Relaxed structures from a DFT study of one triplet O2 molecule in amorphous GeO2

They can include metastable forms, forms that only their symmetry keeps from distorting, and reference structures, such as a clean host or a free molecule. Many lattices were held, and may come from another functional. Learned potentials proposed many of the starting structures, and made any amorphous part.

A cell of the film with one added O2 (36 Ge and 74 O atoms, net moment 2 μB), relaxed in r2SCAN+rVV10:
110
Lattice="11.8712 0.3366 -0.1429 0.3368 11.5012 -0.1644 -0.1429 -0.1642 11.8324" pbc="T T T"
O 10.688 2.761 0.105
O 5.686 3.45 0.117
Ge 3.28 8.182 0.177
O 7.54 8.976 0.456
O 3.148 2.528 0.7
Ge 8.96 5.783 0.695
O 4.928 8.392 0.704
Ge 11.907 11.359 0.908
O 7.953 2.018 1.109
O 10.202 11.624 1.106
O 0.98 0.712 1.248
Ge 6.484 2.857 1.525
O 2.506 7.368 1.507
Ge 11.11 3.611 1.591
O 10.22 5.104 1.731
O 7.708 6.545 1.656
Ge 1.925 2.047 1.854
O 0.959 3.531 1.873
O 4.843 5.747 2.027
Ge 8.513 0.727 2.148
Ge 7.94 9.358 2.132
O 7.572 11.066 2.063
O 9.606 8.86 2.197
O 0.368 9.858 2.334
O 5.389 1.809 2.387
O 7.052 4.048 2.678
Ge 6.5 5.686 2.652
O 10.921 2.381 2.837
Ge 3.577 6.751 2.751
Ge 11.051 9.267 3.093
O 2.755 1.63 3.35
O 11.736 7.678 3.306
O 4.379 8.094 3.557
O 7.119 8.999 3.638
O 2.349 5.942 3.737
Ge 4.381 2.177 3.762
O 8.739 1.085 3.857
O 11.463 5.063 4.136
O 4.299 3.903 4.17
Ge 10.004 2.212 4.299
O 10.473 5.773 4.276
O 6.562 6.354 4.263
Ge 5.92 7.999 4.393
Ge 1.176 6.98 4.534
O 10.592 10.101 4.577
O 9.229 3.725 4.662
O 1.879 8.568 4.86
O 5.142 1.45 5.179
O 10.978 1.655 5.645
Ge 3.709 4.444 5.741
O 3.957 6.177 5.797
O 1.999 4.153 5.899
O 6.785 3.863 5.961
O 0.497 6.476 6.1
O 5.629 8.402 6.077
Ge 8.495 4.069 6.202
Ge 10.488 9.876 6.316
Ge 5.764 2.511 6.457
O 8.92 5.72 6.547
Ge 1.856 9.22 6.479
O 2.486 10.842 6.452
O 9.379 8.545 6.669
Ge 4.423 7.42 6.933
O 4.4 3.466 7.034
Ge 1.08 5.104 7.039
O 0.22 9.29 7.122
O 9.824 11.34 7.066
Ge 10.162 1.469 7.21
O 8.964 2.777 7.321
O 3.011 8.307 7.486
O 6.555 1.428 7.576
Ge 9.232 7.074 7.606
O 0.038 3.883 7.745
O 2.082 1.757 7.808
Ge 2.532 0.089 8.162
O 5.21 6.54 8.21
O 2.068 5.783 8.322
O 4.485 10.98 8.419
O 11.262 1.687 8.547
Ge 0.717 2.502 8.639
O 10.692 6.841 8.559
O 8.006 7.063 8.849
Ge 7.061 1.959 9.18
O 6.409 3.598 9.272
O 1.783 11.079 9.293
Ge 6.36 7.08 9.399
O 0.914 8.308 9.495
Ge 1.64 6.721 9.735
O 8.696 1.947 9.832
O 10.242 4.361 9.768
O 5.977 8.713 9.884
O 3.723 1.552 10.008
Ge 4.764 0.157 10.099
Ge 10.689 6.024 10.128
O 6.429 0.666 10.167
O 1.241 2.931 10.265
Ge 1.25 9.803 10.343
O 3.725 4.311 10.364
Ge 5.478 4.352 10.568
O 3.15 7.005 10.575
Ge 9.377 3.223 10.796
O 0.498 5.832 10.755
O 6.127 5.973 10.752
Ge 2.898 2.833 10.858
O 11.694 10.627 11.077
O 9.626 6.685 11.382
O 5.054 10.755 11.436
O 8.165 4.231 11.628
Ge 5.866 9.205 11.569
O 2.425 9.563 11.637

A cell of the film with one added O2 (36 Ge and 74 O atoms, net moment 2 μB), relaxed in r2SCAN+rVV10:
110
Lattice="11.8669 0.0564 -0.0506 0.0564 12.0589 -0.1648 -0.0507 -0.1647 12.2293" pbc="T T T"
O 11.404 9.012 -0.118
Ge 1.864 4.721 -0.034
Ge 8.573 6.636 -0.033
O 1.71 0.517 0.138
Ge 7.878 3.45 0.213
Ge 11.701 7.202 0.159
O 7.678 5.174 0.28
O 10.183 6.409 0.584
O 4.904 7.244 0.596
Ge 6.125 8.486 0.781
O 1.008 5.964 0.853
O 7.768 7.898 0.892
O 2.212 3.401 1.071
Ge 11.5 9.742 1.463
O 3.67 11.185 1.507
Ge 2.087 11.949 1.572
O 7.549 2.8 1.796
O 0.828 10.829 2.04
O 11.811 8.042 2.067
O 10 10.314 2.105
O 5.805 9.376 2.251
Ge 2.541 2.873 2.692
Ge 4.331 10.155 2.772
O 2.048 1.194 2.902
O 4.266 3.06 2.978
O 2.992 9.05 3.043
O 9.074 0.705 3.079
O 6.051 6.217 3.115
Ge 8.013 2.072 3.298
O 7.104 5.631 3.333
Ge 9.579 11.217 3.558
Ge 11.194 7.453 3.653
O 9.467 7.702 3.682
O 2.441 6.451 3.762
O 11.544 5.769 3.94
O 1.614 3.656 3.956
O 6.522 1.593 4.089
O 4.853 11.12 4.119
O 8.227 10.315 4.23
O 8.902 3.208 4.309
Ge 2.235 8.113 4.294
Ge 5.096 2.561 4.438
Ge 1.325 5.281 4.468
O 0.486 8.385 4.62
O 10.853 11.204 4.784
Ge 8.639 8.731 4.873
O 5.523 4.028 5.304
O 3.999 1.591 5.412
O 7.118 8.103 5.439
Ge 4.029 11.911 5.445
O 2.441 11.217 5.69
O 2.866 8.441 5.888
Ge 9.188 2.97 6.017
O 9.918 8.831 6.082
O 1.609 5.378 6.183
Ge 10.83 10.324 6.339
O 10.409 4.139 6.454
O 9.82 1.431 6.585
O 7.559 5.636 6.685
Ge 6.502 4.225 6.754
Ge 2.214 9.825 6.785
O 7.659 2.93 6.905
O 4.795 11.459 6.926
Ge 6.916 7.253 6.962
O 0.512 10.011 7.112
O 7.385 0.033 7.213
O 5.197 7.019 7.278
O 10.015 11.097 7.689
Ge 8.973 0.464 7.793
Ge 1.489 6.052 7.782
Ge 11.133 4.016 8.048
O 5.454 4.3 8.149
Ge 6.03 11.84 8.051
O 0.585 2.796 8.241
O 1.265 7.737 8.203
O 7.741 8.175 8.179
O 3.196 9.763 8.228
O 11.813 5.576 8.362
Ge 4.675 5.839 8.493
O 2.957 5.542 8.589
O 10.446 8.455 8.91
O 6.172 10.422 9.064
O 5.549 1.149 9.239
O 9.884 3.663 9.237
O 8.742 1.09 9.429
Ge 8.835 8.261 9.536
Ge 0.188 8.156 9.583
O 2.332 1.289 9.819
Ge 0.926 2.31 9.904
Ge 2.728 9.55 9.898
O 5.258 6.43 10.037
O 0.979 9.668 10.055
Ge 9.826 2.214 10.248
O 11.391 1.438 10.383
O 8.592 6.796 10.474
O 8.486 9.684 10.517
O 0.239 6.818 10.723
Ge 6.879 10.374 10.662
O 3.578 10.87 10.672
O 3.037 8.05 10.764
O 0.962 3.777 10.873
Ge 5.885 1.257 10.963
Ge 2.97 0.422 11.204
O 6.619 2.795 11.281
Ge 4.072 6.74 11.297
O 6.888 -0.08 11.547
O 3.295 5.199 11.543
O 5.849 9.307 11.582
O 4.356 1.281 11.835
O 9.368 2.667 11.871

A cell of the film with one added O2 (36 Ge and 74 O atoms, net moment 2 μB), relaxed in r2SCAN+rVV10:
110
Lattice="11.8669 0.0564 -0.0506 0.0564 12.0589 -0.1648 -0.0507 -0.1647 12.2293" pbc="T T T"
O 11.413 8.998 -0.113
Ge 1.875 4.711 -0.025
Ge 8.576 6.628 -0.016
O 1.713 0.531 0.147
Ge 7.87 3.442 0.195
Ge 11.709 7.189 0.169
O 7.685 5.165 0.306
O 10.188 6.405 0.597
O 4.921 7.228 0.593
Ge 6.129 8.482 0.787
O 1.012 5.947 0.866
O 7.769 7.893 0.906
O 2.269 3.402 1.077
Ge 11.504 9.737 1.464
O 3.658 11.146 1.476
Ge 2.093 11.944 1.572
O 11.368 2.359 1.729
O 7.561 2.76 1.77
O 10.894 3.459 1.987
O 0.81 10.849 2.037
O 11.822 8.039 2.076
O 9.998 10.3 2.103
O 5.79 9.35 2.267
Ge 2.573 2.864 2.699
Ge 4.318 10.148 2.767
O 2.115 1.174 2.918
O 4.293 3.06 2.995
O 9.103 0.706 3.094
O 2.969 9.06 3.056
Ge 8.024 2.063 3.286
Ge 9.593 11.209 3.558
Ge 11.195 7.442 3.657
O 9.467 7.691 3.683
O 2.448 6.449 3.771
O 11.551 5.757 3.933
O 1.627 3.648 3.95
O 6.542 1.574 4.082
O 4.833 11.151 4.089
O 8.237 10.313 4.235
O 8.89 3.22 4.295
Ge 2.232 8.108 4.307
Ge 5.132 2.561 4.448
Ge 1.332 5.272 4.464
O 0.483 8.367 4.639
O 10.876 11.178 4.773
Ge 8.644 8.726 4.873
O 5.594 4.039 5.279
O 7.125 8.097 5.442
Ge 4.041 11.92 5.447
O 4.049 1.605 5.452
O 2.448 11.238 5.704
O 2.876 8.452 5.893
Ge 9.205 2.96 5.996
O 9.924 8.818 6.083
O 1.609 5.369 6.181
Ge 10.844 10.307 6.332
O 10.448 4.111 6.424
O 9.82 1.405 6.54
O 7.59 5.641 6.711
Ge 6.536 4.227 6.754
Ge 2.227 9.838 6.789
O 7.692 2.931 6.911
O 4.819 11.413 6.905
Ge 6.929 7.254 6.969
O 0.522 10.002 7.115
O 7.381 0.021 7.194
O 5.209 7.012 7.277
O 10.019 11.088 7.672
Ge 8.973 0.452 7.759
Ge 1.499 6.045 7.78
Ge 11.153 4.007 8.028
Ge 6.033 11.825 8.044
O 5.464 4.29 8.133
O 0.61 2.797 8.244
O 1.278 7.726 8.214
O 7.745 8.177 8.191
O 3.2 9.768 8.237
O 11.82 5.569 8.357
Ge 4.686 5.827 8.488
O 2.969 5.528 8.579
O 10.451 8.438 8.921
O 6.18 10.415 9.068
O 5.544 1.136 9.227
O 9.889 3.65 9.198
O 8.739 1.079 9.393
Ge 8.839 8.253 9.549
Ge 0.194 8.136 9.591
O 2.334 1.28 9.822
Ge 0.927 2.301 9.909
Ge 2.728 9.542 9.904
O 5.268 6.415 10.035
O 0.98 9.651 10.064
Ge 9.821 2.203 10.209
O 11.385 1.428 10.364
O 8.591 6.789 10.49
O 8.494 9.678 10.528
O 0.249 6.799 10.733
Ge 6.889 10.375 10.666
O 3.574 10.862 10.681
O 3.053 8.044 10.765
O 0.954 3.753 10.902
Ge 5.884 1.255 10.951
Ge 2.971 0.417 11.209
O 6.6 2.803 11.269
Ge 4.083 6.73 11.295
O 6.901 -0.072 11.536
O 3.291 5.196 11.528
O 5.857 9.318 11.597
O 4.362 1.271 11.834
O 9.347 2.664 11.822

A cell of the film with one added O2 (36 Ge and 74 O atoms, net moment 2 μB), relaxed in r2SCAN+rVV10:
110
Lattice="11.8669 0.0564 -0.0506 0.0564 12.0589 -0.1648 -0.0507 -0.1647 12.2293" pbc="T T T"
O 11.345 8.982 -0.112
Ge 1.862 4.712 -0.031
Ge 8.563 6.636 -0.006
O 1.713 0.519 0.117
O 10.452 0.076 0.235
Ge 7.879 3.467 0.19
Ge 11.685 7.176 0.171
O 7.649 5.185 0.319
O 10.172 6.375 0.597
O 4.931 7.242 0.605
Ge 6.134 8.501 0.786
O 10.915 0.958 0.948
O 0.992 5.938 0.864
O 7.776 7.913 0.915
O 2.192 3.382 1.069
Ge 11.477 9.718 1.464
O 3.657 11.199 1.494
Ge 2.065 11.944 1.554
O 7.593 2.74 1.748
O 0.831 10.792 2.01
O 11.808 8.019 2.066
O 5.798 9.399 2.248
O 9.999 10.237 2.195
Ge 2.529 2.857 2.689
Ge 4.322 10.177 2.764
O 2.004 1.185 2.893
O 4.26 3.02 2.957
O 2.991 9.069 3.046
O 9.06 0.664 3.103
Ge 8.016 2.049 3.279
Ge 9.578 11.194 3.61
Ge 11.198 7.442 3.661
O 9.468 7.669 3.724
O 2.455 6.469 3.76
O 11.567 5.762 3.95
O 1.646 3.661 3.971
O 6.519 1.586 4.062
O 4.836 11.16 4.101
O 8.908 3.192 4.277
Ge 2.236 8.129 4.296
O 8.226 10.299 4.288
Ge 5.104 2.566 4.422
Ge 1.353 5.289 4.47
O 0.485 8.391 4.618
O 10.856 11.208 4.827
Ge 8.647 8.709 4.91
O 5.57 4.049 5.245
O 4.027 1.615 5.438
O 7.12 8.085 5.464
Ge 4.034 11.932 5.45
O 2.442 11.248 5.711
O 2.87 8.466 5.888
Ge 9.2 2.964 5.987
O 9.93 8.819 6.115
O 1.659 5.405 6.182
O 10.439 4.129 6.389
Ge 10.835 10.315 6.372
O 9.833 1.434 6.581
Ge 6.509 4.223 6.727
O 7.567 5.633 6.716
Ge 2.224 9.845 6.794
O 7.668 2.929 6.871
O 4.821 11.435 6.906
Ge 6.918 7.248 6.992
O 0.522 10.011 7.136
O 7.394 0.035 7.203
O 5.199 7.016 7.312
O 10.019 11.102 7.713
Ge 8.978 0.47 7.786
Ge 1.509 6.063 7.786
Ge 11.159 4.03 7.987
Ge 6.04 11.835 8.042
O 5.434 4.271 8.105
O 0.631 2.835 8.202
O 1.293 7.742 8.232
O 7.755 8.171 8.199
O 3.202 9.783 8.238
O 11.811 5.598 8.32
Ge 4.68 5.81 8.504
O 2.96 5.532 8.613
O 10.461 8.449 8.932
O 9.884 3.684 9.148
O 6.19 10.421 9.059
O 5.55 1.144 9.226
O 8.733 1.117 9.413
Ge 0.202 8.148 9.605
Ge 8.848 8.26 9.557
O 2.334 1.284 9.799
Ge 0.945 2.33 9.866
Ge 2.744 9.544 9.908
O 5.279 6.368 10.056
O 0.997 9.652 10.099
Ge 9.824 2.262 10.188
O 11.386 1.477 10.307
O 8.591 6.8 10.5
O 8.502 9.693 10.525
O 0.253 6.803 10.74
Ge 6.893 10.38 10.659
O 3.592 10.871 10.675
O 3.082 8.039 10.754
Ge 5.89 1.262 10.95
O 0.979 3.782 10.856
Ge 2.977 0.426 11.189
O 6.625 2.803 11.257
Ge 4.096 6.722 11.31
O 6.893 -0.072 11.541
O 3.304 5.194 11.578
O 5.865 9.307 11.575
O 4.358 1.295 11.817
O 9.381 2.772 11.798

A cell of the film with one added O2 (36 Ge and 74 O atoms, net moment 2 μB), relaxed in r2SCAN+rVV10:
110
Lattice="11.8669 0.0564 -0.0506 0.0564 12.0589 -0.1648 -0.0507 -0.1647 12.2293" pbc="T T T"
Ge 1.887 4.731 -0.055
O 11.464 9.028 -0.106
Ge 8.595 6.638 -0.02
O 1.716 0.501 0.132
Ge 7.897 3.445 0.231
Ge 11.732 7.216 0.151
O 7.717 5.17 0.311
O 10.212 6.432 0.586
O 4.941 7.216 0.583
O 1.044 5.98 0.838
Ge 6.139 8.477 0.79
O 7.785 7.9 0.903
O 2.248 3.404 1.036
Ge 11.539 9.745 1.482
O 3.696 11.185 1.506
Ge 2.113 11.952 1.569
O 7.57 2.79 1.811
O 11.846 8.044 2.078
O 10.024 10.29 2.115
O 0.838 10.861 2.064
O 5.8 9.343 2.271
Ge 2.617 2.882 2.648
Ge 4.342 10.158 2.782
O 2.104 1.211 2.878
O 4.347 3.028 2.917
O 9.092 0.681 3.078
O 2.974 9.09 3.052
Ge 8.028 2.043 3.305
Ge 11.216 7.432 3.649
Ge 9.588 11.193 3.562
O 9.486 7.66 3.685
O 2.483 6.483 3.762
O 1.752 3.693 3.932
O 11.593 5.747 3.904
O 6.542 1.545 4.091
O 4.871 11.107 4.14
O 8.234 10.28 4.22
O 8.884 3.189 4.329
Ge 2.241 8.135 4.302
Ge 5.13 2.547 4.409
Ge 1.38 5.294 4.447
O 11.645 1.864 4.558
O 0.488 8.365 4.641
O 10.846 11.168 4.801
Ge 8.651 8.698 4.865
O 5.576 4.024 5.251
O 4.005 1.601 5.376
O 7.131 8.067 5.428
Ge 4.029 11.923 5.443
O 0.601 1.511 5.464
O 2.446 11.212 5.678
O 2.87 8.45 5.898
Ge 9.175 2.94 6.035
O 9.918 8.798 6.089
O 1.615 5.369 6.171
Ge 10.817 10.296 6.358
O 10.393 4.116 6.462
O 9.797 1.403 6.619
Ge 6.498 4.214 6.741
O 7.563 5.619 6.715
Ge 2.213 9.833 6.791
O 7.644 2.913 6.922
Ge 6.921 7.241 6.961
O 4.751 11.517 6.96
O 0.512 10.039 7.123
O 7.361 0.016 7.235
O 5.196 7.017 7.256
O 9.983 11.06 7.702
Ge 8.95 0.434 7.819
Ge 1.479 6.057 7.762
Ge 11.127 4.013 8.051
O 5.406 4.288 8.104
Ge 6.005 11.846 8.078
O 0.59 2.804 8.242
O 1.248 7.743 8.175
O 7.734 8.17 8.182
O 3.203 9.755 8.228
O 11.804 5.579 8.343
Ge 4.663 5.84 8.469
O 2.944 5.568 8.588
O 10.442 8.46 8.913
O 6.151 10.423 9.083
O 9.887 3.653 9.248
O 5.555 1.158 9.271
O 8.742 1.07 9.453
Ge 8.831 8.256 9.538
Ge 0.19 8.162 9.568
O 2.345 1.304 9.821
Ge 0.932 2.317 9.903
Ge 2.736 9.554 9.9
O 5.266 6.435 10.007
O 0.987 9.669 10.043
Ge 9.834 2.2 10.254
O 11.404 1.435 10.383
O 8.596 6.795 10.484
O 8.483 9.682 10.515
O 0.243 6.824 10.709
Ge 6.879 10.374 10.673
O 3.588 10.879 10.664
O 3.056 8.062 10.777
O 0.964 3.788 10.866
Ge 5.894 1.258 10.995
Ge 2.978 0.429 11.202
O 6.624 2.799 11.31
Ge 4.096 6.743 11.282
O 3.316 5.202 11.512
O 6.895 -0.085 11.568
O 5.853 9.31 11.602
O 4.359 1.279 11.857
O 9.379 2.653 11.879

A cell of the film with one added O2 (36 Ge and 74 O atoms, net moment 2 μB), relaxed in r2SCAN+rVV10:
110
Lattice="11.8669 0.0564 -0.0506 0.0564 12.0589 -0.1648 -0.0507 -0.1647 12.2293" pbc="T T T"
O 11.485 9.018 -0.068
Ge 1.888 4.721 0.011
Ge 8.609 6.616 -0.027
O 1.738 0.311 0.236
Ge 11.736 7.202 0.171
Ge 7.876 3.442 0.298
O 7.711 5.169 0.328
O 10.228 6.373 0.552
O 4.979 7.184 0.646
Ge 6.175 8.451 0.837
O 1.065 5.998 0.879
O 7.83 7.896 0.895
O 2.201 3.363 1.079
Ge 11.552 9.71 1.533
Ge 2.155 11.852 1.703
O 3.792 11.215 1.784
O 7.561 2.829 1.895
O 11.769 7.995 2.108
O 10.069 10.387 2.114
O 0.979 10.649 2.177
O 5.899 9.308 2.333
Ge 2.51 2.825 2.704
O 1.95 1.172 2.925
O 4.238 2.986 2.991
Ge 4.455 10.07 2.952
O 3.142 8.92 3.141
O 9.125 0.741 3.168
Ge 8.004 2.059 3.379
Ge 9.621 11.229 3.596
Ge 11.179 7.434 3.707
O 9.454 7.707 3.709
O 2.39 6.38 3.769
O 1.566 3.625 3.938
O 11.495 5.749 4.024
O 6.505 1.506 4.109
Ge 2.247 8.036 4.332
O 8.261 10.329 4.256
Ge 5.053 2.443 4.445
O 8.804 3.233 4.416
O 5.045 10.879 4.382
Ge 1.282 5.227 4.502
O 0.5 8.378 4.631
O 10.891 11.175 4.82
Ge 8.642 8.74 4.905
O 3.915 1.408 5.294
O 5.454 3.901 5.343
O 7.114 8.119 5.46
Ge 4.062 11.763 5.542
O 0.521 1.616 5.577
O 2.547 10.895 5.645
O 2.788 8.189 5.988
Ge 9.117 2.962 6.113
O 9.94 8.809 6.101
O 1.577 5.267 6.222
Ge 10.844 10.307 6.378
O 0.72 0.828 6.492
O 10.366 4.099 6.546
O 9.713 1.384 6.602
O 7.479 5.608 6.648
Ge 6.426 4.196 6.779
Ge 2.196 9.619 6.859
O 7.6 2.928 7.021
Ge 6.897 7.242 6.965
O 0.523 10.032 7.171
O 4.603 11.68 7.178
O 7.298 0.006 7.295
O 5.177 7.053 7.299
O 9.97 11.063 7.702
Ge 8.91 0.418 7.833
Ge 1.452 6.049 7.773
Ge 11.108 4.02 8.134
O 5.371 4.327 8.164
O 1.2 7.743 8.166
O 7.747 8.145 8.182
Ge 5.973 11.874 8.189
O 0.578 2.826 8.347
O 3.243 9.585 8.263
O 11.774 5.597 8.38
Ge 4.634 5.884 8.513
O 2.914 5.615 8.632
O 10.434 8.485 8.952
O 6.152 10.423 9.149
O 9.868 3.647 9.328
O 5.563 1.178 9.399
O 8.739 1.05 9.475
Ge 0.181 8.165 9.595
Ge 8.819 8.248 9.554
Ge 2.766 9.506 9.946
O 2.327 1.321 9.96
Ge 0.909 2.327 10.005
O 5.24 6.468 10.052
O 1.015 9.656 10.056
Ge 9.81 2.176 10.308
O 11.387 1.43 10.471
O 8.587 6.771 10.476
O 8.469 9.657 10.555
O 3.616 10.87 10.637
O 0.254 6.825 10.728
Ge 6.875 10.362 10.74
O 0.93 3.815 10.936
O 3.046 8.057 10.907
Ge 5.87 1.234 11.125
Ge 2.962 0.375 11.289
O 6.556 2.792 11.438
Ge 4.096 6.724 11.363
O 3.33 5.173 11.583
O 6.905 -0.103 11.653
O 5.843 9.304 11.668
O 9.331 2.603 11.933
O 4.337 1.2 11.989

A cell of the film with one added O2 (36 Ge and 74 O atoms, net moment 2 μB), relaxed in r2SCAN+rVV10:
110
Lattice="11.8669 0.0564 -0.0506 0.0564 12.0589 -0.1648 -0.0507 -0.1647 12.2293" pbc="T T T"
O 11.351 8.955 -0.16
Ge 1.895 4.725 -0.064
Ge 8.582 6.615 -0.034
O 1.718 0.562 0.052
Ge 7.91 3.445 0.149
Ge 11.707 7.163 0.157
O 7.67 5.162 0.288
O 10.189 6.371 0.589
O 4.951 7.224 0.566
Ge 6.141 8.494 0.751
O 1.017 5.929 0.852
O 7.783 7.903 0.866
O 2.247 3.388 1.019
Ge 11.476 9.738 1.396
O 3.635 11.181 1.391
Ge 2.062 11.966 1.483
O 7.604 2.718 1.702
O 0.792 10.854 1.94
O 11.842 8.042 2.024
O 5.788 9.398 2.206
O 10.001 10.198 2.168
Ge 2.577 2.862 2.639
Ge 4.309 10.198 2.686
O 2.042 1.192 2.839
O 4.312 2.994 2.902
O 9.127 0.666 3.025
O 2.966 9.114 3.002
Ge 8.065 2.037 3.227
Ge 11.23 7.452 3.613
Ge 9.608 11.196 3.561
O 2.498 6.497 3.718
O 9.501 7.669 3.707
O 1.712 3.681 3.924
O 11.611 5.77 3.886
O 6.577 1.575 4.03
O 4.81 11.233 3.986
O 8.952 3.187 4.223
O 8.252 10.314 4.25
Ge 2.257 8.151 4.261
Ge 5.159 2.56 4.371
Ge 1.396 5.309 4.417
O 0.507 8.391 4.593
O 10.883 11.218 4.784
Ge 8.678 8.727 4.877
O 5.619 4.054 5.178
O 4.09 1.638 5.423
O 7.151 8.097 5.427
Ge 4.063 11.952 5.393
O 2.465 11.3 5.687
O 2.908 8.509 5.842
Ge 9.23 2.972 5.938
O 1.691 5.438 6.13
O 9.942 8.852 6.099
O 10.455 4.151 6.345
Ge 10.865 10.34 6.338
O 9.868 1.448 6.539
Ge 6.539 4.222 6.671
O 7.597 5.631 6.662
O 7.697 2.927 6.819
Ge 2.256 9.884 6.751
O 4.907 11.377 6.79
Ge 6.948 7.243 6.944
O 0.553 10.011 7.09
O 7.449 0.017 7.184
O 5.228 7.015 7.263
Ge 1.541 6.085 7.738
O 10.085 11.142 7.694
Ge 9.022 0.495 7.76
Ge 11.177 4.074 7.943
O 5.457 4.269 8.045
Ge 6.069 11.799 7.98
O 0.669 2.899 8.147
O 1.341 7.757 8.221
O 7.795 8.136 8.165
O 3.224 9.834 8.2
O 11.824 5.649 8.253
Ge 4.707 5.808 8.452
O 2.986 5.53 8.56
O 10.493 8.455 8.933
O 6.191 10.378 8.995
O 9.915 3.738 9.121
O 5.564 1.107 9.162
O 8.776 1.165 9.375
Ge 8.876 8.214 9.53
Ge 0.238 8.132 9.595
O 2.376 1.323 9.741
Ge 0.995 2.381 9.804
Ge 2.774 9.556 9.866
O 5.312 6.359 10.005
O 1.03 9.641 10.085
O 11.436 1.537 10.246
Ge 9.869 2.309 10.154
O 8.638 6.748 10.468
O 8.467 9.618 10.511
Ge 6.875 10.34 10.603
O 3.608 10.892 10.633
O 0.292 6.783 10.725
O 3.13 8.047 10.694
O 1.014 3.819 10.811
O 10.617 11.236 10.798
Ge 5.919 1.244 10.884
Ge 2.998 0.452 11.136
O 6.682 2.773 11.191
Ge 4.131 6.725 11.258
O 6.911 -0.103 11.462
O 3.329 5.206 11.529
O 5.838 9.3 11.544
O 4.392 1.305 11.76
O 9.431 2.767 11.782
O 10.54 11.533 11.984

A cell of the film with one added O2 (36 Ge and 74 O atoms, net moment 2 μB), relaxed in r2SCAN+rVV10:
110
Lattice="12.3282 -0.2045 -0.2751 -0.2056 11.8077 -0.1257 -0.2774 -0.1251 11.403" pbc="T T T"
O 7.53 10.118 -0.059
O 10.752 0.053 0.081
O 0.957 1.559 0.237
O 3.457 6.511 0.197
O 7.395 1.307 0.434
O 5.723 8.038 0.356
Ge 7.4 8.468 0.576
Ge 10.076 4.524 0.692
O 11.222 3.211 0.768
O 0.745 10.686 0.861
Ge 1.332 9.063 0.956
O 4.7 2.955 1.117
O 0.797 5.728 1.121
Ge 4.203 7.775 1.188
O 8.57 3.848 1.308
O 3.057 9.122 1.327
Ge 0.26 2.468 1.583
O 10.477 5.987 1.624
Ge 10.521 0.212 1.838
Ge 8.047 2.231 1.777
Ge 12.148 6.405 2.016
O 0.317 8.291 2.206
O 7.996 8.358 2.193
O 10.39 10.352 2.224
O 11.953 1.054 2.427
O 1.545 3.292 2.375
O 9.188 1.118 2.49
O 4.81 0.338 2.578
Ge 5.089 2.09 2.602
O 4.714 7.51 2.842
O 3.027 5.464 2.922
O 6.781 2.418 2.965
Ge 1.628 4.625 3.525
Ge 8.915 7.88 3.598
O 5.941 9.916 3.7
O 5.758 5.025 3.752
O 0.263 5.719 3.75
O 10.627 8.203 3.797
Ge 11.091 9.924 3.772
O 4.131 2.787 3.881
Ge 4.357 6.121 3.851
O 8.591 6.174 3.873
Ge 4.737 11.168 3.91
O 10.144 3.57 4.157
O 0.484 10.129 4.294
O 3.256 10.333 4.345
O 1.956 0.923 4.528
Ge 7.104 5.701 4.66
O 10.329 11.194 4.743
O 10.866 2.864 4.849
O 8.284 8.916 4.893
Ge 2.845 2.365 4.994
Ge 6.541 8.932 5.029
Ge 1.787 11.073 4.958
O 1.841 3.794 5.066
O 6.185 7.19 5.085
O 5.517 0.445 5.297
O 3.589 6.407 5.415
O 7.602 4.63 5.944
Ge 10.775 -0.166 6.536
O 5.866 9.604 6.499
O 3.534 2.077 6.58
O 1.78 10.892 6.709
Ge 5.063 1.221 6.788
O -0.025 0.939 6.86
O 4.938 4.424 6.904
Ge 4.158 5.989 7.021
O 9.535 0.917 7.176
O 6.492 2.183 7.179
Ge 6.579 3.946 7.216
O 10.511 10.07 7.201
O 3.286 8.535 7.311
Ge 4.994 8.723 7.749
O 1.181 3.414 7.818
O 9.856 3.782 7.799
O 5.382 7.012 7.791
Ge 1.974 9.553 7.84
O 4.603 0.085 8.047
O 2.796 5.756 8.072
O 0.453 8.737 8.11
Ge 0.577 1.824 8.255
O 9.14 6.577 8.292
Ge 9.907 2.126 8.407
Ge 11.457 9.462 8.543
O 7.277 4.516 8.719
O 7.938 9.151 8.667
Ge 8.989 4.912 8.845
Ge 2.174 4.357 8.911
O 1.951 1.178 9.07
O 11.509 1.807 9.058
O 7.211 0.005 9.229
Ge 3.316 0.12 9.257
O 5.258 9.533 9.274
O 2.514 10.298 9.342
Ge 8.911 7.894 9.425
Ge 6.865 10.169 9.635
O -0.246 11.137 9.562
O 8.769 2.222 9.748
O 10.515 8.579 9.717
O 5.837 2.572 9.867
O 3.342 3.594 9.973
O 1.021 5.154 9.964
Ge 7.211 1.508 10.123
O 9.678 4.965 10.451
O 3.975 0.72 10.761
Ge 4.346 2.447 10.818
O 8.132 7.352 10.91
O 0.886 7.927 10.914
Ge 1.463 6.271 11.207
Ge -0.14 -0.097 11.334
